Crystal	Method	Result
SiMe3(N(CC(F)(F)F)CC(F)(F)F), 220 °C	B3LYP-D3(BJ)	E_TS on oxide 0.88 eV; reaction energy on oxide -0.76 eV
BCl3 at a reaction temperature of 100 °C	PySCF (B3LYP, small basis)	E_TS on oxide 0.41 eV; reaction energy on oxide -0.56 eV; log10 of the selectivity ratio in favor of oxide -3.69; log₁₀(fraction of the slower surface coated) -3.20
SiH(NMe2)2(N1CCC1), 120 °C	B3LYP-D3(BJ)	E_TS on oxide 0.11 eV; reaction energy on oxide -0.81 eV
SnMe3(NEt2), 250 °C	B3LYP-D3(BJ)	E_TS on oxide -0.59 eV; reaction energy on oxide -0.78 eV
Ge(CF)2Cl2 at a reaction temperature of 130 °C	PySCF (B3LYP, small basis)	E_TS on oxide 0.51 eV; reaction energy on oxide 0.29 eV; log10 of the selectivity ratio in favor of oxide -2.60; log₁₀(fraction of the slower surface coated) -2.12
B(CF3)Cl2 at a reaction temperature of 200 °C	B3LYP-D3(BJ)	E_TS on oxide 0.10 eV; reaction energy on oxide -0.77 eV
(MeS)4Si precursor at 450 °C	B3LYP-D3(BJ)	E_TS on oxide 0.88 eV; reaction energy on oxide -0.65 eV
N,N-dimethyltrimethylsilylamine at a temperature of 140 °C	B3LYP-D3(BJ)	E_TS on oxide 0.30 eV; reaction energy on oxide -0.83 eV
MeSi(NMe2)3 at 200 °C	B3LYP-D3(BJ)	E_TS on oxide 0.36 eV; reaction energy on oxide -0.87 eV
SnMe(N1CCC1)3, 200 °C	our DFT code (PBE-D3)	E_TS on oxide -0.71 eV; reaction energy on oxide -0.69 eV; log10 of the selectivity ratio in favor of oxide 4.71; log10 of the saturation exposure for the hole, in Pa·s 1.55; log₁₀(fraction of the slower surface coated) -0.16
GeH2(OMe)2, 200 °C	B3LYP-D3(BJ)	E_TS on oxide 0.39 eV; reaction energy on oxide -0.18 eV
Me2Ge(H)NMe2 at 350 °C	B3LYP-D3(BJ)	E_TS on oxide -0.08 eV; reaction energy on oxide -0.58 eV
trimethylmethoxysilane at a temperature of 350 °C	B3LYP-D3(BJ)	E_TS on oxide 1.00 eV; reaction energy on oxide -0.32 eV
GeMe2(OMe)2, 430 °C	B3LYP-D3(BJ)	E_TS on oxide 0.32 eV; reaction energy on oxide -0.27 eV
SiMe3(NiPr2), 250 °C	PySCF (B3LYP, small basis)	E_TS on oxide 0.70 eV; reaction energy on oxide -1.06 eV; log10 of the selectivity ratio in favor of oxide 10.4
(t-C4H9)2Si(OCH3)2 (T = 280 °C)	B3LYP-D3(BJ)	E_TS on oxide 0.96 eV; reaction energy on oxide -0.44 eV
SiHMe(N1CCC1)(NHiPr), 230 °C	B3LYP-D3(BJ)	E_TS on oxide 0.01 eV; reaction energy on oxide -0.77 eV
MeSiHCl2 at T = 160 °C	our DFT code (PBE-D3)	E_TS on oxide 0.46 eV; reaction energy on oxide -0.26 eV; log10 of the selectivity ratio in favor of oxide -7.11; log10 of the saturation exposure for the hole, in Pa·s 1.32
SiCl4 at a reaction temperature of 150 °C	B3LYP-D3(BJ)	E_TS on oxide 0.74 eV; reaction energy on oxide -0.55 eV
SiHMe(N1CCC1)(NHiPr), 150 °C	our DFT code (PBE-D3)	E_TS on oxide -0.13 eV; reaction energy on oxide -0.61 eV; log10 of the selectivity ratio in favor of oxide 7.80; log₁₀(fraction of the slower surface coated) -7.17
SiH2Me(OMe), 200 °C	B3LYP-D3(BJ)	E_TS on oxide 0.83 eV; reaction energy on oxide -0.24 eV
GeHMe(NMe2)2, 100 °C	B3LYP-D3(BJ)	E_TS on oxide -0.11 eV; reaction energy on oxide -0.62 eV
Si(SCC(F)(F)F)4 at 300 °C	our DFT code (PBE-D3)	E_TS on oxide 0.64 eV; reaction energy on oxide -0.57 eV; log₁₀(fraction of the slower surface coated) -2.91
SiH2Cl2 at a reaction temperature of 200 °C	B3LYP-D3(BJ)	E_TS on oxide 0.45 eV; reaction energy on oxide -0.41 eV
GeHMe2(NMe2), 100 °C	B3LYP-D3(BJ)	E_TS on oxide -0.08 eV; reaction energy on oxide -0.58 eV
MeSi(NMe2)3 at 250 °C	B3LYP-D3(BJ)	E_TS on oxide 0.36 eV; reaction energy on oxide -0.87 eV
GeH2(OMe)(NH2), 200 °C	our DFT code (PBE-D3)	E_TS on oxide 0.05 eV; reaction energy on oxide -0.31 eV; log10 of the selectivity ratio in favor of oxide 5.48; log10 of the saturation exposure for the hole, in Pa·s 2.36
BMe(CF3)Cl, 100 °C	our DFT code (PBE-D3)	E_TS on oxide -0.03 eV; reaction energy on oxide -0.50 eV; log10 of the selectivity ratio in favor of oxide -3.06
SnMe3(NMe2), 250 °C	our DFT code (PBE-D3)	E_TS on oxide -0.62 eV; reaction energy on oxide -0.68 eV; log10 of the selectivity ratio in favor of oxide 6.82; log10 of the saturation exposure for the hole, in Pa·s 1.49
GeHMe2(NEt2), 120 °C	B3LYP-D3(BJ)	E_TS on oxide -0.08 eV; reaction energy on oxide -0.64 eV
boron compound B(CC(F)(F)F)Cl2 at 100°C	PySCF (B3LYP, small basis)	E_TS on oxide 0.36 eV; reaction energy on oxide -0.54 eV; log10 of the selectivity ratio in favor of oxide -4.63
SiMe(tBu)(NMe2)2, 200 °C	B3LYP-D3(BJ)	E_TS on oxide 0.41 eV; reaction energy on oxide -0.93 eV